Simulation summary

We ran G₀W₀@r2SCAN (with r2SCAN's spin-orbit coupling added) on triclinic Ba₃Te₄O₁₁ (P-1) and found that its theoretical spin-orbit-corrected G0W0 minimum direct gap is 5.22 eV and its lowest direct bandgap relative to the fundamental bandgap (one-shot GW with spin-orbit interaction) is 0.06 eV.

We ran G₀W₀@r2SCAN (with r2SCAN's spin-orbit coupling added) on elpasolite Cs₂NaYBr₆ (Fm-3m) and found that its theoretical spin-orbit-corrected G0W0 minimum direct gap is 7.07 eV and its lowest direct bandgap relative to the fundamental bandgap (one-shot GW with spin-orbit interaction) is 0.00 eV.

When KBaVO4 (Pnma) is calculated with G₀W₀@r2SCAN (with r2SCAN's spin-orbit coupling added), the theoretical spin-orbit-corrected G0W0 minimum direct gap is 6.70 eV and the lowest direct bandgap relative to the fundamental bandgap (one-shot GW with spin-orbit interaction) is 0.02 eV.

When MgZnO2 (Pmc21) is calculated with G₀W₀@r2SCAN (with r2SCAN's spin-orbit coupling added), the theoretical spin-orbit-corrected G0W0 minimum direct gap is 4.70 eV and the lowest direct bandgap relative to the fundamental bandgap (one-shot GW with spin-orbit interaction) is 0.00 eV.

When monoclinic CsBiSiS₄ (P2₁/c) is calculated with G₀W₀@r2SCAN (with r2SCAN's spin-orbit coupling added), the theoretical spin-orbit-corrected G0W0 minimum direct gap is 3.26 eV and the lowest direct bandgap relative to the fundamental bandgap (one-shot GW with spin-orbit interaction) is 0.06 eV.

When monoclinic ZnAl₂Se₂S₂ (C2) is calculated with G₀W₀@r2SCAN (with r2SCAN's spin-orbit coupling added), the theoretical spin-orbit-corrected G0W0 minimum direct gap is 4.23 eV and the lowest direct bandgap relative to the fundamental bandgap (one-shot GW with spin-orbit interaction) is 0.03 eV.

When rhombohedral AlSiSe (R-3m) is calculated with G₀W₀@r2SCAN (with r2SCAN's spin-orbit coupling added), the theoretical spin-orbit-corrected G0W0 minimum direct gap is 2.86 eV and the lowest direct bandgap relative to the fundamental bandgap (one-shot GW with spin-orbit interaction) is 0.66 eV.

We ran G₀W₀@r2SCAN (with r2SCAN's spin-orbit coupling added) on orthorhombic CaSn₂O₅ (Cmcm) and found that its theoretical spin-orbit-corrected G0W0 minimum direct gap is 3.99 eV and its lowest direct bandgap relative to the fundamental bandgap (one-shot GW with spin-orbit interaction) is 0.07 eV.

We ran G₀W₀@r2SCAN (with r2SCAN's spin-orbit coupling added) on monoclinic Pt₂S₃ (platinum sesquisulfide) (C2/m) and found that its theoretical spin-orbit-corrected G0W0 minimum direct gap is 0.84 eV and its lowest direct bandgap relative to the fundamental bandgap (one-shot GW with spin-orbit interaction) is 0.39 eV.

When scheelite scandium orthovanadate is calculated with G₀W₀@r2SCAN, the theoretical spin-orbit-corrected G0W0 minimum direct gap is 4.11 eV and the lowest direct bandgap relative to the fundamental bandgap (one-shot GW with spin-orbit interaction) is 0.00 eV.

We ran G₀W₀@r2SCAN (with r2SCAN's spin-orbit coupling added) on orthorhombic ZnSnAsP (I2₁2₁2₁) and found that its theoretical spin-orbit-corrected G0W0 minimum direct gap is 1.15 eV and its lowest direct bandgap relative to the fundamental bandgap (one-shot GW with spin-orbit interaction) is 0.00 eV.

We ran G₀W₀@r2SCAN on rhombohedral Al₂S₃ (aluminium sulphide) (R-3c) and found that its theoretical spin-orbit-corrected G0W0 minimum direct gap is 4.17 eV and its lowest direct bandgap relative to the fundamental bandgap (one-shot GW with spin-orbit interaction) is 0.31 eV.